{"formula": "ordered Hf0.5Zr0.5N", "sg": "C2/m", "xc": "optB86b-vdW", "remark": "doubtful: it includes the strain energy of another functional's geometry", "enthalpy of formation [eV/atom]": -2.0}
{"formula": "ordered CdMg0.5Zn0.5AsI", "sg": "Pm", "case": "2 + 2 superlattice", "xc": "GGA-PBEsol", "enthalpy of formation [eV/atom]": -0.4}
{"formula": "HfSnCl8", "sg": "P2", "case": "1 + 1 superlattice", "xc": "LDA", "remark": "doubtful: it includes the strain energy of another functional's geometry", "enthalpy of formation [eV/atom]": -1.6}
{"formula": "IrPtNi2GeSi3", "sg": "Pm", "case": "1 + 1 superlattice", "xc": "r²SCAN", "remark": "doubtful: it includes the strain energy of another functional's geometry", "enthalpy of formation [eV/atom]": -0.5}
{"formula": "ordered TaNbCTe0.5S0.5", "sg": "Pmm2", "case": "1 + 1 superlattice", "xc": "PET-OMAD-S (machine-learned potential)", "enthalpy of formation [eV/atom]": -0.4}
{"formula": "Mg2Co2N", "sg": "P4/mmm", "xc": "MACE-MPA-0 (machine-learned potential)", "remark": "not the ground state", "enthalpy of formation [eV/atom]": 0.0}
{"formula": "ZrSnS2SeTe", "sg": "P3m1", "case": "2 + 2 superlattice", "xc": "PBE+D3(BJ)", "enthalpy of formation [eV/atom]": -0.9}
{"formula": "Co3SiGe", "sg": "P-6m2", "case": "3 + 3 superlattice", "xc": "PET-OMat-S (machine-learned potential)", "enthalpy of formation [eV/atom]": -0.2}